r2SCAN ΔSCF on r2SCAN+rVV10 geometries predicts that an O atom (in C9H23HfN2O; bonded to C and Hf; accepting an H bond from O) of the adsorbed product of the step O-Hf(NEtMe)3* + iPrOH → O-Hf(NEtMe)2(OiPr)* + HNEtMe (earlier: Hf(NEtMe)4 binds at O-H and loses NEtMe as HNEtMe) on α-cristobalite SiO2(101) with 4.9 Q³ silanols/nm² (areal coverage of 0.61 per square nanometer) (remark: its lab check passed, but had no case like this; the product may have lower forms) has a BE(O 1s) relative to E_vac of the surface prior to adsorption (single-line experimental calibration) of 536.51 eV, an O 1s core-level shift with respect to the substrate line of -1.46 eV, an initial-state component of the O 1s binding energy shift with respect to the substrate line of -0.71 eV and an O 1s XPS shift due to final-state effects, measured from the substrate's own peak of -0.75 eV.